{"formula": "cubic Y2O3", "sg": "Ia-3", "case": "Al on Y's site, charge +2, spin 1, on the Y site with 6 O at a mean 2.28 Å, about C2 symmetry, nucleus: O with 4 Y at 2.22 to 2.38 Å, 2.74 Å from the atom with the most spin, mean of 2 alike", "xc": "r2SCAN on HSE06 geometries", "remark": "in a test radical the isotropic part was over 25% off the all-electron value", "Fermi contact hyperfine coupling a_iso of ¹⁷O [MHz]": -9.74, "anisotropic part b of the ¹⁷O hyperfine interaction (A∥ = a_iso + 2b) [MHz]": -8.58}
{"formula": "Zn diffusion along the Σ11 (113)[1-10] symmetric tilt grain boundary in fcc Cu", "xc": "r²SCAN", "remark": "this method missed its lab check", "migration energy of the Zn–vacancy pair on Cu sites along [1-10] [eV]": 0.37, "migration energy of the Zn–vacancy pair on Cu sites along [33-2] [eV]": 0.86, "Zn interstitial(cy) migration barrier along [1-10] [eV]": 0.63, "Zn interstitial(cy) migration barrier along [33-2] [eV]": 0.64}
{"formula": "gaseous GeHEt3", "case": "name: triethylgermane", "xc": "G0W0@ωB97X-D3(BJ)//ωB97X-D3(BJ)", "remark": "not checked against measurements", "IE of occupied level 13, numbered from the top with degenerate levels merged [eV]": 20.6, "IE of occupied level 14, numbered from the top with degenerate levels merged [eV]": 23.9, "IE of occupied level 15, numbered from the top with degenerate levels merged [eV]": 24.3}
{"formula": "h-boron nitride", "sg": "No. 194", "case": "complex formed by antisite N on the B sublattice and antisite N on the B sublattice, at the measured lattice, charge -1, spin 1/2, about C1 symmetry, nucleus: N with 2 N at 1.42 Å, part of the defect and with the most spin", "xc": "HSE", "remark": "a lower, rearranged state exists", "principal component of A(¹⁴N) with the smallest absolute value [MHz]": 13.5, "¹⁴N principal hyperfine coupling constant (middle by magnitude) [MHz]": 14.7, "¹⁴N hyperfine A-tensor eigenvalue with the largest absolute value [MHz]": 120, "core-polarization contribution to the ¹⁴N isotropic hyperfine coupling constant [MHz]": -35.1}
{"formula": "CH3O(ad) on an Ir(211) slab preloaded with 1.6 acac ligands per nm²", "case": "1.82 nm² cell, acac: acetylacetonate", "xc": "r2SCAN+rVV10//rev-vdW-DF2", "remark": "the same calculation in rev-vdW-DF2 missed its lab check on clean surfaces; the layer has a lower arrangement that the search missed; the search may have missed a lower arrangement of the layer; the clean surface's cell may differ in width", "ΔE_ads relative to the clean surface (positive = weaker adsorption) [eV]": 0.10}
{"formula": "In-Zn-O in the amorphous phase (In:Zn at. ratio 2:1)", "case": "O atom (neighbours Zn at 2.10 Å (which has 4 O), In at 2.11 Å (4 O), In at 2.11 Å (6 O), In at 2.32 Å (6 O); 2.59 Å from the defect) at interstitial H (charge -1; as H on metal; nearest metals Zn at 1.9 Å, In at 2.0 Å, Zn at 2.1 Å, Zn at 2.8 Å and In at 3.3 Å)", "xc": "HSE06 on r2SCAN geometries", "remark": "such values missed their lab check; a learned potential made the glass; usually not the lowest form at this charge", "nuclear quadrupole coupling constant C_Q of ¹⁷O [MHz]": 2.57, "electric field gradient asymmetry parameter": 0.60}
{"formula": "HfZrO4", "sg": "Pc", "case": "Si on Hf's site next to interstitial O, polar orthorhombic phase, Hf and Zr in alternate (001) planes, charge -1, spin 1/2, about C1 symmetry, nucleus: O with 1 O at 1.98 Å, 1 Hf at 2.04 Å and 2 Zr at 2.16 to 2.20 Å, 1.98 Å from the atom with the most spin", "xc": "HSE", "remark": "this charge is never the stable one", "Fermi contact hyperfine coupling a_iso of ¹⁷O [MHz]": -64.0, "anisotropic part b of the ¹⁷O hyperfine interaction (A∥ = a_iso + 2b) [MHz]": -76.9, "¹⁷O CQ [MHz]": -6.53, "asymmetry parameter η": 0.26, "N↑ − N↓ in the atom's Voronoi cell [electrons]": 0.466, "integrated s spin density inside the atomic PAW sphere [electrons]": 0.011}
{"formula": "bixbyite In2O3", "sg": "Ia-3", "case": "Er on In's site, C2-symmetric In site, charge +2, no free-carrier scattering", "xc": "PBEsol (partly with r2SCAN force constants) + T-matrix and Boltzmann transport", "remark": "the same calculation in r2SCAN missed its lab check on dopants that give free carriers; the defect's scattering is probably a little low", "defect concentration giving ΔκL/κL,0 = −10% at room temperature [per cm³]": 4.2e+19, "defect concentration giving ΔκL/κL,0 = −50% at room temperature [per cm³]": 7.8e+20}
{"formula": "(101) face of α-cristobalite (SiO2) bearing 4.9 single silanols (≡Si–OH) per square nanometre", "case": "reaction Al-O-H* + Zr(NMe2)4 → Al-O-Zr(NMe2)3* + HNMe2 (next cycle's ligand exchange; following O-H* + AlMe3 → O-AlMe2* + CH4 and then O-AlMe2* + H2O → O-AlMe(OH)* + CH4 and then O-AlMe(OH)* + H2O → O-Al(OH)2* + CH4; the grafted Al is bonded to one O and one OH of the surface), slab area 1.63 nm² per cell", "xc": "HSE06-D3(BJ)//r2SCAN+rVV10", "remark": "other bonds change too; the starting surface has a lower form", "theoretical thin-slab band gap including surface states at the transition state [eV]": 4.70, "theoretical thin-slab band gap including surface states after the reaction and removal of any gaseous product [eV]": 4.64, "position of the slab's highest filled level on the vacuum scale following the reaction and release of any volatile product [eV]": -5.79, "lowest unoccupied eigenvalue of the final-state slab (E_vac = 0, any gas-phase product removed) [eV]": -1.14}
{"formula": "gas-phase protolysis WH2Cp2 + CH3C(O)OH → WH(CH3C(O)O)Cp2 + H2", "xc": "PW6B95-D3(BJ)//ωB97X-D3(BJ)", "remark": "the same calculation in ωB97M-V missed its lab check on activation energies", "enthalpic barrier at 298 K from infinitely separated reactants along the singlet reaction path [kJ mol⁻¹]": 149.9}
{"formula": "amorphous Hf0.5Zr0.5O2 on an amorphous SiO2 substrate", "case": "O atom (bonded to 2 Hf at 1.91 to 1.98 Å with an angle of 119°; 2.3 Å from the defect's centre; 0.2 Å into the amorphous SiO2 from the interface) at interstitial H (charge -1; 2.5 Å into the amorphous SiO2 from the interface) in a stack", "xc": "r2SCAN ΔSCF on HSE06 geometries", "remark": "atoms' shifts narrowly missed their lab check; one small model of the interface; includes this model's interface dipole", "O 1s binding energy shift relative to the average inside the defect-free amorphous Hf0.5Zr0.5O2 [eV]": -1.07}
{"formula": "Ta2AlC", "sg": "P63/mmc", "case": "Fe migration by the interstitial mechanism", "xc": "r²SCAN", "m_Fe, lowest-energy state [μB]": 1.93, "ground-state relaxation volume [Å^3]": 9.1, "shortest Fe-Al distance in the lowest-energy state [Å]": 2.24, "shortest Fe-Ta distance in the lowest-energy state [Å]": 2.60}